{"compound": "Na4TeO5", "space_group": "P-1", "method": "r2SCAN meta-GGA", "calculated Eg [eV]": 2.9}
{"compound": "BeZnSi2P4", "space_group": "I-4", "method": "r2SCAN meta-GGA", "shear modulus of elasticity [GPa]": 67, "elastic modulus (E) [GPa]": 164}
{"compound": "MgMo3S4", "space_group": "P1", "method": "r2SCAN meta-GGA", "net spin moment [μB/atom]": 0.0}
{"compound": "Cd2MnTe3(11-20)", "space_group": "P3m1", "method": "r2SCAN+rVV10", "ionisation energy [eV]": 5.6}
{"compound": "ThFe4B(10-11)", "space_group": "P6/mmm", "method": "r2SCAN meta-GGA", "surface energy [J/m2]": 2.1}
{"compound": "Mn2ZnC", "space_group": "P6_3/mmc", "method": "r2SCAN meta-GGA", "atomic volume [Å^3/atom]": 11}
{"compound": "Ba2Ta2O7", "space_group": "Cmcm", "method": "r2SCAN meta-GGA", "density [g/cm^3]": 7.64, "energy relative to competing phases [meV per atom]": 14, "E_coh per atom [eV atom⁻¹]": 6.92}
{"compound": "Zn3MoN4", "space_group": "Pmn21", "method": "HSE06 hybrid DFT", "calculated smallest direct band-gap energy Eg,dir [eV]": 3.56}
{"compound": "Mn2GeO4(101)", "space_group": "Pbam", "method": "r2SCAN+U", "surface energy [J/m2]": 1.0}
{"compound": "CaMgS2", "space_group": "R-3m", "method": "r2SCAN meta-GGA", "ΔHf [eV atom⁻¹]": -2.0}
{"compound": "Ti2Ni", "space_group": "I4/mmm", "method": "r2SCAN meta-GGA", "compression modulus [GPa]": 152}
{"compound": "RuSn(210)", "space_group": "P2_13", "method": "r2SCAN meta-GGA", "work function [eV]": 4.6}
{"compound": "alpha-Ga4GeO8", "space_group": "C2/m", "method": "r2SCAN meta-GGA", "density [g/cm^3]": 5.65, "energy relative to competing phases [meV per atom]": 1, "E_coh per atom [eV atom⁻¹]": 4.94}
{"compound": "La5Ge6", "space_group": "Cmmm", "method": "r2SCAN meta-GGA", "atomic volume [Å^3/atom]": 26}
{"compound": "ilmenite-type MnTiO3", "method": "the RPA on the spins' coupling (on r2SCAN+U's orbitals)", "E_AFM − EFM (RPA) [meV per magnetic atom]": -29}
{"compound": "Sc2SbO", "space_group": "Pmmn", "method": "r2SCAN meta-GGA", "shear modulus of elasticity [GPa]": 33, "elastic modulus (E) [GPa]": 90}
{"compound": "ZrCoP", "space_group": "Pnma", "method": "r2SCAN meta-GGA", "atomic volume [Å^3/atom]": 14}
{"compound": "Hf5Sn3", "space_group": "P6_3/mcm", "method": "r2SCAN meta-GGA", "shear modulus of elasticity [GPa]": 53, "elastic modulus (E) [GPa]": 140}
{"compound": "cubic BaF2(110)", "method": "r2SCAN meta-GGA", "surface energy [J/m2]": 0.5, "measured": "BaF2 (Fm-3m): surface energy 0.28 J/m² (single crystal, solid-vapour)"}
{"compound": "Li2IrSn", "space_group": "F-43m", "method": "r2SCAN+rVV10", "net spin moment [μB/atom]": 0.0}
{"compound": "nickeline (NiAs)", "method": "r2SCAN meta-GGA", "ΔHf [eV atom⁻¹]": -0.3, "measured": "formation enthalpy -72 kJ/mol, or -0.373 eV/atom (hexagonal, 298 K)"}
{"compound": "C4S2F12(110)", "space_group": "P2_1/c", "method": "r2SCAN+D4", "surface energy [J/m2]": 0.1}
{"compound": "Ti3Pt", "space_group": "Pm-3n", "method": "the RPA on the bulk modulus (on r2SCAN's orbitals)", "B0 (RPA) [GPa]": 160}
{"compound": "C11b MoGe2", "method": "r2SCAN meta-GGA", "net spin moment [μB/atom]": 0.0}